Crystal	Case	Theory	Remark	Projectile KE after 1.2 fs [eV]	Projectile KE after 7.1 fs [eV]	Projectile KE after 13 fs [eV]	Projectile KE after 19 fs [eV]	Projectile KE after 21.5 fs [eV]	Projectile KE after 25.4 fs [eV]
Si(100)-(2×1), with one H on each dimer atom, after adding 5.1 HF per nm²	one impact of a neutral 25 eV Ar atom, incident along the normal, on a line that passes 1.55 Å from F 0.4 Å above the top and 1.44 Å from Si 0.5 Å below the top, slab at 0 K, depths below the host's highest atom, negative above it	r2SCAN molecular dynamics	one trajectory, not a mean	25.02	24.89	23.88	20.82	19.49	18.10